First-principles data

1. PbBe15O16 (P3): DFT-r2SCAN density 3.93 g/cm³, energy above competing phases 88 meV/atom, cohesive energy 6.07 eV/atom
2. Ag6Cu2Si2Zn3 (P4/mmm): DFT-r2SCAN density 8.57 g/cm³, energy above competing phases 88 meV/atom, cohesive energy 2.94 eV/atom, states at Fermi level 0.25 per eV per atom
3. Lu3Pd7Au2 (P4/mmm): r2SCAN+rVV10 density 13.80 g/cm³, energy above competing phases 2 meV/atom, cohesive energy 5.33 eV/atom, states at Fermi level 0.13 per eV per atom
4. Pt2Te3 (P63/mmc): r2SCAN+D4 density 10.94 g/cm³, energy above competing phases 115 meV/atom, states at Fermi level 0.59 per eV per atom
5. Al2As3Ga (P3m1): DFT-r2SCAN density 4.22 g/cm³, energy above competing phases 2 meV/atom, cohesive energy 3.67 eV/atom
6. Re3N (P-6m2): DFT-r2SCAN density 19.46 g/cm³, cohesive energy 6.96 eV/atom, states at Fermi level 0.418 per eV per atom
7. AlCuN4Si2 (Pc): r2SCAN+rVV10 density 4.28 g/cm³, energy above competing phases 77 meV/atom, cohesive energy 5.71 eV/atom
8. BaNd2MnSeS4 (I4/mcm): DFT-r2SCAN density 5.17 g/cm³, energy above competing phases 14 meV/atom
9. Co8K5S10 (P1): DFT-r2SCAN density 3.39 g/cm³, energy above competing phases 17 meV/atom, cohesive energy 3.92 eV/atom
10. Cr3Si-type HgZr3: DFT-r2SCAN density 9.04 g/cm³, energy above competing phases -72 meV/atom, cohesive energy 4.59 eV/atom, states at Fermi level 0.73 per eV per atom
11. Zn3BeSe4 (I-42m): DFT-r2SCAN density 5.10 g/cm³, energy above competing phases 10 meV/atom, cohesive energy 3.15 eV/atom
12. HLa2O2P (Cmcm): r2SCAN+D4 density 5.33 g/cm³, energy above competing phases 16 meV/atom
13. YTc4Si (Cmcm): r2SCAN+rVV10 density 8.42 g/cm³, cohesive energy 6.31 eV/atom, states at Fermi level 0.686 per eV per atom
14. AlF6Sc (P312): DFT-r2SCAN density 3.35 g/cm³, energy above competing phases 27 meV/atom, cohesive energy 5.65 eV/atom
15. S4Th6Zn (Cmcm): DFT-r2SCAN density 9.36 g/cm³, energy above competing phases 64 meV/atom, cohesive energy 5.92 eV/atom, states at Fermi level 0.62 per eV per atom
16. ErF7RbSb (P-1): r2SCAN+rVV10 density 5.34 g/cm³
17. As8Ba2Ce3RaSrTh (C2/m): r2SCAN+rVV10 density 6.22 g/cm³, energy above competing phases 39 meV/atom, cohesive energy 4.72 eV/atom
18. SnTaTe2 (P-6m2): r2SCAN+rVV10 density 8.21 g/cm³, energy above competing phases 113 meV/atom, cohesive energy 4.43 eV/atom, states at Fermi level 0.54 per eV per atom
19. Br2Hg (Fd-3m): r2SCAN+rVV10 density 6.64 g/cm³, energy above competing phases 22 meV/atom, cohesive energy 1.76 eV/atom; vs experiment: Br2Hg (Cmc21): cohesive energy = 109.1 kcal/mol, or 1.577 eV per atom (298 K); Br2Hg (rhombic, Cmc21): density = 6.109 g/cm³ (298 K)
20. MgMo2N3 (P63/mmc): DFT-PBEsol density 7.37 g/cm³, energy above competing phases 46 meV/atom, states at Fermi level 0.21 per eV per atom
21. AsNb (I41md): DFT-r2SCAN density 7.92 g/cm³, energy above competing phases -107 meV/atom, cohesive energy 5.44 eV/atom, states at Fermi level 0.06 per eV per atom; vs experiment: density = 7.93 g/cm³ (tetragonal)
22. BiCa2MnTe4 (Imma): DFT-r2SCAN density 5.67 g/cm³, energy above competing phases 124 meV/atom, cohesive energy 3.39 eV/atom, states at Fermi level 0.22 per eV per atom
23. ordered SrHf0.5Ti0.5O3 (I4/m): r2SCAN+rVV10 density 6.52 g/cm³, energy above competing phases 13 meV/atom, cohesive energy 6.87 eV/atom
24. PtIn2Se4 (I4/m): r2SCAN+rVV10 density 6.76 g/cm³, energy above competing phases 30 meV/atom, cohesive energy 3.74 eV/atom
25. Ag2CdO4Si (I-4): DFT-r2SCAN density 6.56 g/cm³, energy above competing phases 73 meV/atom, cohesive energy 4.32 eV/atom
26. AsO5Ta (P212121): DFT-r2SCAN density 5.23 g/cm³, energy above competing phases -56 meV/atom, cohesive energy 5.80 eV/atom
27. InSe4Tl3 (I-42m): r2SCAN+rVV10 density 7.72 g/cm³, energy above competing phases 1 meV/atom, cohesive energy 3.08 eV/atom
28. Al3B8 (P6/mmm): DFT-r2SCAN density 2.83 g/cm³, energy above competing phases 59 meV/atom, cohesive energy 5.48 eV/atom, states at Fermi level 0.17 per eV per atom
29. O2Te (P212121): r2SCAN+rVV10 density 5.83 g/cm³, energy above competing phases -59 meV/atom, cohesive energy 3.85 eV/atom; vs experiment: O2Te (P41212): cohesive energy = 241.8 kcal/mol, or 3.495 eV per atom; O2Te (paratellurite, P41212): density = 5.99 g/cm³ (298 K)
30. BiCo2KSb2Ta2 (P3m1): DFT-r2SCAN density 8.81 g/cm³, energy above competing phases 161 meV/atom, cohesive energy 4.38 eV/atom
31. FeSi-type OsSi (P213): DFT-r2SCAN density 13.46 g/cm³, energy above competing phases -2 meV/atom, cohesive energy 6.77 eV/atom; vs experiment: density = 13.71 g/cm³ (FeSi type)
32. AuCa2Cu9 (Pmm2): DFT-r2SCAN density 7.66 g/cm³, cohesive energy 3.72 eV/atom, states at Fermi level 0.344 per eV per atom